Compound, Space group, Case, Theory, Remark, Average electron effective mass [m₀]
Al5P4As, I-4, under biaxial strain of -2% in the (001) plane, DFT-r2SCAN, -, 0.32
InAlSb2, Pmn21, -, DFT-PBEsol, -, 0.07
Ba4Hf2ZrTiO12, I4mm, uniaxially strained by -1% along [100], DFT-PBEsol, -, 0.67
Al3B5N8, Imm2, -, optB88-vdW, -, 0.60
B2CS, R3m, at p = 4.5 GPa, DFT-r2SCAN, -, 0.38
Zn2SO4, P2/c, under biaxial strain of -1.5% in the (001) plane, PBE+D3(BJ), -, 0.40
SnSiS4, P2/m, -, DFT (LDA), -, 0.27
PbPSe3, P21/c, -, DFT (LDA), "doubtful: the k-points may have missed a band edge, or a crossing of bands", 0.73
indium trifluoride, Pm-3m, under biaxial strain of -2.4% in the (001) plane, DFT-PBEsol, -, 0.42
Al4Te2SeS, P3m1, -, PBEsol+D3, -, 0.45
Be4I5Br3, P1, at p = 1.5 GPa, r2SCAN+rVV10, -, 0.47
CsTlAs2F12, P-1, under biaxial strain of -2.4% in the (001) plane, DFT-PBE, -, 1.03